We ran r2SCAN+rVV10 on tetrakis(dimethylamido)hafnium adsorbed on a full inhibitor layer of butanethiol (bound by BuSH → C4H9S* + ½ H2; 5.6 per nm²) on bare (110) face of copper (1.08 nm² cell) (remark: not checked against measurements) and found that its ΔE_ads for the molecularly adsorbed state (negative = stable) is -0.54 eV. When a vacuum-separated Hf₀.₅Zr₀.₅O₂ (100) slab containing 5 cation planes and constructed from the non-centrosymmetric orthorhombic structure (space group Pca2_1) (polar axis c, Hf and Zr in alternate planes, bare) is calculated with LDA on r2SCAN+rVV10 geometries (remark: not checked against measurements), the surface energy σ (mean of both faces) is 1.81 J/m2, the E − E(bulk monoclinic P21/c) is 620.0 meV per cation, the parent bulk phase energy with the monoclinic (P21/c) bulk set to zero is 43.3 meV per cation and the vacuum-level shift on going from the negatively to the positively polarised face is -0.11 eV. We ran harmonic transition-state theory on RPBE//rev-vdW-DF2 on Ir(CH₃NC(CH₃)NCH₂)(CO)₂(a) → Ir(CO)₂(a) + CH₃NC(CH₃)NCH₂(a) on iridium (111) and found that its 200 °C forward rate constant, log10(k/s⁻¹) is 9.6, its 300 °C forward rate constant, log10(k/s⁻¹) is 10.1, its 400 °C forward rate constant, log10(k/s⁻¹) is 10.5 and its common logarithm of the rate constant of the back reaction in s⁻¹ per site, at 300 °C and unit coverages is 3.6. We ran PBEsol ΔSCF on r2SCAN+rVV10 geometries on an N atom (bonded to N) of intact adsorbed N2O on clean m-HfO₂(1̄11) (coverage 0.76 per nm²) (remark: not checked against measurements; less sure, as electrons probably drifted into a level that the hole pulls down) and found that its ΔBE(N 1s) vs. N bonded to N in N₂O(g) is -1.14 eV. We ran PBEsol ΔSCF on r2SCAN geometries on an O atom (bonded to 3 Hf at 2.06 to 2.22 Å; 3.0 Å from the defect's centre; 3.2 Å into the monoclinic HfO2(001) from the electrode's outer plane) at interstitial O (2.1 Å into the monoclinic HfO2(001) from the electrode's outer plane) in a stack of monoclinic HfO₂(001) slab confined between the (001) faces of two Ti₃AlC electrodes (remark: atoms' shifts narrowly missed their lab check; one small model of the interface; includes a wider rearrangement of the stack; the stack's own moments are left out; the shift's zero is unsure by a few tenths of an eV) and found that its binding-energy shift of the O 1s photoelectron line from its mean position in defect-free m-HfO₂(001) at 3–5.5 Å from the metal is -0.44 eV, its O 1s ΔBE, initial-state part (ref. mean line 3–5.5 Å from the metal in defect-free m-HfO₂(001)) is -0.32 eV and its total minus initial-state O 1s binding-energy shift, both referenced to the average 3–5.5 Å from the metal in monoclinic HfO₂(001) without the defect is -0.12 eV. When an In atom (bonded to 6 O; 3.73 Å from the defect) at interstitial H (charge +1; as a hydroxyl; nearest metals In at 2.6 Å, In at 2.6 Å, In at 3.0 Å, In at 3.1 Å and In at 3.2 Å) in amorphous In-Ga-Zn oxide (In:Ga:Zn = 10:1:1) is calculated with r²SCAN (remark: such values missed their lab check, which had only other elements; a learned potential made the glass; includes a lasting rearrangement of the glass), the ¹¹⁵In nuclear quadrupole coupling constant (C_Q) is 227 MHz and the η (EFG) is 0.44. We ran r2SCAN-D4//ωB97X-D3(BJ) on the gas-phase dissociative ionization e⁻ + SiCl4(PMe3) → SiCl4 + PMe3⁺ + 2 e⁻ (remark: not checked against measurements) and found that its Eth (thermochemical, 0 K) is 7.75 eV. When a nearest-neighbor v(Ga)–Hᵢ pair in alpha-GaN (charge +1, spin 3/2, about Cs symmetry, nucleus: Ga with 4 N at 1.93 to 1.95 Å, 1.95 Å from the atom with the most spin, mean of 2 alike) is calculated with HSE (remark: a state with opposed spins is lower; the ground state is unsure), the ⁶⁹Ga nuclear quadrupole coupling eQV_zz/h is 12.5 MHz, the quadrupole asymmetry parameter is 0.02, the spin-up minus spin-down electron count in the atom's Voronoi cell is -0.003 electrons, the net s-electron spin within the atom's projector augmented-wave sphere is -0.005 electrons, the net p-electron spin within the atom's projector augmented-wave sphere is -0.010 electrons and the d-projected spin magnetization within the atom's PAW sphere is 0.010 electrons.